Formula; Space group; Theory; Remark; Result
As2Au3F18; P2_1/c, monoclinic; r2SCAN+rVV10 shifted to the HSE06 gap; -; "calculated onset–gap separation (E_onset − E_gap) 0.00 eV; optical absorption edge at 10 μm⁻¹ (direct transitions only) 2.73 eV; 589 nm absorption coefficient due to k-conserving transitions 0.00 per μm; ideal solar conversion efficiency of a 0.5 micron thick PV cell without phonon-assisted absorption 4.0 %"
Br8C2Pr5; P-1, triclinic; r2SCAN+rVV10 shifted to the HSE06 gap; 4f levels left out; "calculated onset–gap separation (E_onset − E_gap) 0.18 eV; optical absorption edge at 10 μm⁻¹ (direct transitions only) 1.10 eV; ideal solar conversion efficiency of a 0.5 micron thick PV cell without phonon-assisted absorption 20.5 %"
Na4YPu3S8; R-3m; r2SCAN shifted to the HSE06 gap; -; "calculated onset–gap separation (E_onset − E_gap) 0.01 eV; optical absorption edge at 10 μm⁻¹ (direct transitions only) 2.90 eV; 589 nm absorption coefficient due to k-conserving transitions 0.00 per μm; ideal solar conversion efficiency of a 0.5 micron thick PV cell without phonon-assisted absorption 15.4 %"
LiNaO3Ru; C2/m, monoclinic; r2SCAN shifted to the HSE06 gap; -; "calculated onset–gap separation (E_onset − E_gap) 0.06 eV; optical absorption edge at 10 μm⁻¹ (direct transitions only) 2.23 eV; 589 nm absorption coefficient due to k-conserving transitions 0.00 per μm; ideal solar conversion efficiency of a 0.5 micron thick PV cell without phonon-assisted absorption 17.4 %"
Tl2Sn2S3; C2/c; r2SCAN+rVV10 shifted to the HSE06 gap; -; "calculated onset–gap separation (E_onset − E_gap) 0.32 eV; optical absorption edge at 10 μm⁻¹ (direct transitions only) 2.19 eV; 589 nm absorption coefficient due to k-conserving transitions 6.5 per μm; ideal solar conversion efficiency of a 0.5 micron thick PV cell without phonon-assisted absorption 20.5 %"
NbMn2P12; C2/c; r2SCAN shifted to the HSE06 gap; -; "calculated onset–gap separation (E_onset − E_gap) 0.29 eV; optical absorption edge at 10 μm⁻¹ (direct transitions only) 1.60 eV; 589 nm absorption coefficient due to k-conserving transitions 13 per μm; ideal solar conversion efficiency of a 0.5 micron thick PV cell without phonon-assisted absorption 23.9 %"
Br6NaPu2; R3, rhombohedral; r2SCAN+rVV10 shifted to the HSE06 gap; -; "calculated onset–gap separation (E_onset − E_gap) 0.00 eV; optical absorption edge at 10 μm⁻¹ (direct transitions only) 0.98 eV; 589 nm absorption coefficient due to k-conserving transitions 2.0 per μm; ideal solar conversion efficiency of a 0.5 micron thick PV cell without phonon-assisted absorption 24.0 %"
K3Pr2TmTe6; C2/m; r2SCAN+rVV10 shifted to the HSE06 gap; 4f levels left out; "calculated onset–gap separation (E_onset − E_gap) 0.81 eV; optical absorption edge at 10 μm⁻¹ (direct transitions only) 2.80 eV; 589 nm absorption coefficient due to k-conserving transitions 0.00 per μm; ideal solar conversion efficiency of a 0.5 micron thick PV cell without phonon-assisted absorption 6.0 %"
CsO6PoSb; Imma, orthorhombic; r2SCAN shifted to the HSE06 gap; -; "calculated onset–gap separation (E_onset − E_gap) 0.83 eV; optical absorption edge at 10 μm⁻¹ (direct transitions only) 2.44 eV; 589 nm absorption coefficient due to k-conserving transitions 3.1 per μm; ideal solar conversion efficiency of a 0.5 micron thick PV cell without phonon-assisted absorption 12.8 %"
C15H11I2MnN3; C2/c, monoclinic; r2SCAN+rVV10 shifted to the HSE06 gap; -; "calculated onset–gap separation (E_onset − E_gap) 0.23 eV; optical absorption edge at 10 μm⁻¹ (direct transitions only) 3.62 eV; 589 nm absorption coefficient due to k-conserving transitions 0.00 per μm; ideal solar conversion efficiency of a 0.5 micron thick PV cell without phonon-assisted absorption 2.7 %"
KTlAg2Cl6; R3; r2SCAN+rVV10 shifted to the HSE06 gap; -; "calculated onset–gap separation (E_onset − E_gap) 0.22 eV; optical absorption edge at 10 μm⁻¹ (direct transitions only) 2.56 eV; 589 nm absorption coefficient due to k-conserving transitions 0.85 per μm; ideal solar conversion efficiency of a 0.5 micron thick PV cell without phonon-assisted absorption 18.5 %"
Li2O3U; Cmmm, orthorhombic; r2SCAN+U shifted to the HSE06 gap; -; "calculated onset–gap separation (E_onset − E_gap) 0.44 eV; optical absorption edge at 10 μm⁻¹ (direct transitions only) 3.24 eV; 589 nm absorption coefficient due to k-conserving transitions 0.00 per μm; ideal solar conversion efficiency of a 0.5 micron thick PV cell without phonon-assisted absorption 4.7 %"